Simulation summary

With WC, we obtain for RhCo$_{2}$ [C2/m] a density of states within about 0.2 eV of the Fermi level of 1.411 states/eV per atom, a spin polarisation near the Fermi level of -37.87 % and a largest spin moment on one atom of 1.853 μB.

With PBEsol, we obtain for Lu2TaNbO8 [Immm] (+2.4% uniaxial strain along [001]) (remark: doubtful) an electron effective mass of 0.96 electron masses.

Calculations on NaLi$_{2}$F$_{3}$ [P2/m] ((010)-plane biaxial strain: +0.5%) with PBEsol (remark: doubtful) yield a hole mass (harmonic mean over directions) of 2.598 m_e.

Calculations on GaAlN2 [P3m1] (-3.6% biaxial strain in the (0001) plane, other dimensions held) with LAK yield a calculated smallest direct gap of 3.729 eV.

Calculations on Al$_{4}$C$_{2}$Si [R3m] with PET-OMat-S (machine-learned potential) (remark: without LO-TO splitting) yield a highest zone-center phonon of 806 cm⁻¹.

With revTPSS, we obtain for TaIrAl$_{2}$ [I$\bar{4}$m2] a density of states at the Fermi level of 0.563 states/eV per atom and a mean Fermi velocity of 3.502 10⁵ m/s.

Calculations on Pt5Ni3Ge2Si6 [Pm] with PBE yield a shortest distance from Ge to its first shell of neighbours of 2.441 Å and a longest distance from Ge to its first shell of neighbours of 2.879 Å.

Calculations on AuCu$_{2}$Sn [P$\bar{6}$m2] with LDA yield a volume of 17 Å³ per atom.

Calculations on GdLuGaAlO6 [Cm] (on the lattice of LuInGaAlO6) with PBE yield a magnetic moment of 0.7 μB per atom.

With rVV10, we obtain for NbMoS4 [P-6m2] a density of states within about 0.2 eV of the Fermi level of 0.462 states/eV per atom, a shear modulus (Hill average) of 28.30 GPa, a Young's modulus (Hill average) of 72.58 GPa, an elastic constant C11 of 183.0 GPa, an elastic constant C12 of 59.58 GPa and an elastic constant C13 of 11.67 GPa.

Calculations on PbFe2ZrO6 [R3] with PBE yield a calculated smallest direct gap of 0.913 eV.

With HSE06@PBE, we obtain for ZnCdTe$_{2}$ [P3m1] a calculated band gap of 1.3 eV.

Measurements on ZrO2 (α, monoclinic, P21/c) at ambient pressure find a density of 5.68 g/cm³ (293 K). Calculations on baddeleyite (zirconium oxide) (under 7.5 GPa pressure) with PBEsol yield a density of 6.161 g/cm³, a mean distance to the nearest neighbour of 2.056 Å and a shortest distance from Zr to another atom of 2.027 Å.

Calculations on nitratine (nitrate of soda) [R$\bar{3}$c] with r2SCAN yield an electron effective mass of 2.60 electron masses.

With rev-vdW-DF2, we obtain for moncheite (platinum ditelluride) a resistivity times mean free path, ρλ (in the basal plane) of 16.36 10⁻¹⁶ Ω m² and a resistivity times mean free path, ρλ (along c) of 18.29 10⁻¹⁶ Ω m².

With optB88-vdW, we obtain for Al$_{2}$B$_{4}$N$_{5}$Sb [P3m1] a calculated band gap of 0.0 eV.

Calculations on W6AlSiC4 [P-6m2] with PET-OMat-S (machine-learned potential) (remark: without LO-TO splitting) yield a highest zone-center phonon of 677 cm⁻¹.

Calculations on TaNbP$_{2}$ [Pmm2] (-0.8% uniaxial strain parallel to [010]) with PBEsol yield a calculated band gap of 0.0 eV.

Calculations on Sr$_{3}$ZrHfTiO$_{9}$ [Amm2] ((100)-plane biaxial strain: +1.5%) with r2SCAN+rVV10 yield a calculated band gap of 2.9 eV.

With SevenNet-l3i5 (machine-learned potential), we obtain for Sn$_{2}$SSe [R$\bar{3}$m] a volume of 26 Å³ per atom.

Calculations on Ag$_{2}$YInSe$_{4}$ [I$\bar{4}$] with PBE0@PBE yield a calculated band gap of 2.7 eV.

With PBE0, we obtain for TaNb$_{3}$As$_{2}$Bi$_{2}$ [Cm] a calculated band gap of 0.0 eV.

Calculations on Co3Pd [Imm2] (-1% uniaxial strain along [100]) with PBEsol yield a calculated band gap of 0.0 eV.

Calculations on Al2B2N3Sb [Amm2] (at 2 GPa) with PBEsol yield a density of states within about 0.2 eV of the Fermi level of 0.165 states/eV per atom.

Calculations on Ga$_{5}$AlSb$_{6}$ [P3m1] with r2SCAN+rVV10 yield a hole mass (harmonic mean over directions) of 0.073 m_e.

Calculations on Sc$_{2}$InAl$_{3}$Cd$_{3}$O$_{12}$ [Cm] with LDA yield an electron effective mass of 0.37 electron masses.

Calculations on Mo$_{6}$CaS$_{8}$ [R$\bar{3}$] (+1.6% uniaxial strain parallel to [0001]) with PBEsol yield an energy relative to the unstrained cell of 2.450 meV/atom and a uniaxial stress, positive in tension of 2.772 GPa.

With PBEsol, we obtain for Cd$_{2}$STe [P3m1] (+1% uniaxial strain parallel to [11$\bar{2}$0]) a volume of 29 Å³ per atom.

Calculations on SiP$_{2}$O$_{7}$ (silicon diphosphate) [P6$_{3}$/m] ((0001) biaxial strain, ε$_{∥}$ = +2%, ε$_{⊥}$ = 0) with PBEsol (remark: doubtful) yield a hole mass (harmonic mean over directions) of 1.832 m_e.

With rev-vdW-DF2, we obtain for Ti$_{4}$WN$_{5}$ [Immm] (remark: doubtful: it includes the strain energy of another functional's geometry) a formation energy of -1.6 eV per atom.

Calculations on V2SnGeH2 [Pmm2] with PET-OMat-S (machine-learned potential) yield a formation energy of 0.0 eV per atom.

Experimentally, PbZr0.5Ti0.5O3 (alloy) has a shear modulus of 30 GPa (ceramic, sample possibly porous). Calculations on Pb$_{2}$ZrTiO$_{6}$ (lead zirconate titanate 50/50) [Pmm2] with MACE-MPA-0 (machine-learned potential) (remark: doubtful: it relaxed to a cell whose proportions differ from the given one's by over 8%) yield a shear modulus (Hill average) of 24.02 GPa, a Young's modulus (Hill average) of 64.02 GPa, a Poisson's ratio (Hill average) of 0.333, a longitudinal speed of sound in a polycrystal of 3.615 km/s, a transverse speed of sound in a polycrystal of 1.811 km/s and an elastic Debye temperature of 246.8 K.